Computed values

K2SnO3 in Pnma
functional: G0W0 with the Bethe-Salpeter equation (from r2SCAN)
theoretical optical gap by G0W0 and the Bethe-Salpeter equation: 4.11 eV
energy of the lowest direct exciton by G0W0 and the Bethe-Salpeter equation: 4.11 eV
theoretical binding energy of the exciton that the optical gap counts: 0.80 eV

LaBiSnS<sub>5</sub> in Pnma
functional: r2SCAN+rVV10
formation energy: -1.1 eV/atom

Ni5Zn in Pmmn
functional: r²SCAN
density: 9.14 g/cm³
energy above competing phases: 44 meV/atom
cohesive energy: 4.16 eV/atom
states at Fermi level: 1.04 per eV per atom

CuNiF7 in P-1
functional: r²SCAN
largest atomic moment: 1.14 μB
magnetisation: 0.00 T
lead of parallel spins over the best other order: -10.4 meV per magnetic atom

Mg<sub>3</sub>V<sub>7</sub>Si<sub>5</sub>O<sub>20</sub> (11-1) in C2/m
functional: r2SCAN+U
remark: may be polar
surface energy: 1.9 J/m2

MgFeGa in I4/mmm
functional: r²SCAN
magnetic moment: 0.9 μB/atom

ScAl<sub>3</sub>O<sub>6</sub> in R3
functional: r²SCAN
magnetic moment: 0.0 μB/atom

Cu<sub>3</sub>NiO<sub>6</sub> in C2/m
functional: r2SCAN+U
formation energy: -0.7 eV/atom